Computed values

Formula & Symmetry & System & Method & Remark & Result \\
\hline
Si & Fd$\bar{3}$m & V_Si at a 90° Shockley partial, Burgers vector 1/6⟨112⟩, line along ⟨110⟩, glide plane (111), core structure: glide set, with the double-period reconstruction, one defect per 15.4 Å of line & r²SCAN & not checked against measurements & ε(+1/0) − E$_{VBM}$ in the bulk 0.03 eV; ε(0/-1) − E$_{VBM}$ in the bulk 0.56 eV; ε(-1/-2) − E$_{VBM}$ in the bulk 0.70 eV \\
SiC & P6$_3$mc & B substituting for Si at the C-core basal-plane 90° Shockley partial, 4H polytype, Burgers vector 1/3⟨1-100⟩, line along ⟨11-20⟩, glide plane (0001), core structure: glide set, with the double-period reconstruction, one defect per 12.3 Å of line & r²SCAN & not checked against measurements & charge transition level ε(+1/0) at the dislocation core, relative to the bulk VBM 0.56 eV; charge transition level ε(0/-1) at the dislocation core, relative to the bulk VBM 0.93 eV; ε(0/-1) − E$_{VBM}$ in the bulk 0.12 eV \\
GaAs & F-43m & C on As's site at the Ga core of the 90° Shockley partial, Burgers vector 1/6⟨112⟩, line along ⟨110⟩, glide plane (111), core structure: glide set, with the double-period reconstruction, one defect per 16.0 Å of line & HSE06 on r²SCAN geometries & not checked against measurements; includes the potential of a charged line, which depends on the cell & charge transition level ε(+1/-1) at the dislocation core, relative to the bulk VBM 0.88 eV \\